{"compound": "Al-doped Σ5 (001) twist grain boundary in fcc Cu", "system": "Cu substitutional site, 2.8 Å off the boundary plane, 1 solute/0.64 nm²", "method": "r²SCAN", "remark": "this method missed its lab check", "segregation energy from a substitutional site in bulk Cu (negative if bound) [eV]": 0.00}